Within GGA-PBEsol, a Ca_K center in tetragonal K2PtH4 (I4/mmm) (1/8 substitution) is found to have a lattice parameter a of 5.528 Å, a lattice parameter c of 7.700 Å, a doped-site bond distance d_avg, averaged over the 8 nearest neighbours of 2.520 Å and a relative change in volume per atom of -4.374 %. Within revTPSS, Li4Sr3PbN4 (I-42m) (remark: doubtful: it includes the strain energy of another functional's geometry) is found to have a formation enthalpy of -0.4 eV/atom. Within GGA-PBE, Ge substituting for Al (next to 8 Co) in TiCo7Al6 (P4/mmm) (8.33% Ge) is found to have a near-Fermi-level density of states (DOS, window half-width ≈ 0.4 eV) of 0.560 states/eV per atom, a spin polarization near the Fermi level of 13.16 %, a net μ_spin per cell of 2.267 μB and a maximum spin magnetic moment on a single atom of 0.386 μB. monoclinic Au2Cu3 (C2/m) was studied in GGA-PBEsol, where its volume per atom equals 14 Å³ per atom.